(001) NbVSi surface [Pnma], 7.9 Å thin film / PET-OMat-S (machine-learned potential) / surface energy: 2.66 J/m²
Ti2Ni2Ga [P4/mbm], neutral Ti(Ga) center, 30 atoms per supercell, pure elements as reference / PET-OMat-S (machine-learned potential) / E_f: 0.95 eV
Al8P5BiAs2 [Pm] / hybrid DFT (HSE06) / crystal density: 3.401 g/cm^3 / average nearest-neighbor distance: 2.405 angstrom / unit cell dimension a: 7.973 angstrom / cell length b: 3.980 angstrom / c: 11.91 angstrom / angle β between the conventional lattice vectors a and c: 109.5 deg
SrMgIrGe2 [I-4m2], Pb(Ge) center, substitution level 1/10 / MVS / electronic density of states near the Fermi level (within about 0.4 eV): 0.505 states/eV per atom
In2GaAl4P7 [Imm2], Cd substituting for In, 1 in 4 / DFT-LDA (remark: doubtful: it includes the strain energy of another functional's geometry) / substitution energy: 1.05 eV
ZnBi2O4 [C2/m] / DFT (r2SCAN) / average volume per atom: 15.1 Å3/atom
(010) In5N2P3 surface [Cm], 7.8 Å thin film / DFT (r2SCAN) / EA: 4.31 eV
WTi2VC4 [C2/m] / PET-OMAD-S (machine-learned potential) (remark: without LO-TO splitting) / maximum zone-center phonon frequency (no LO-TO splitting): 738 1/cm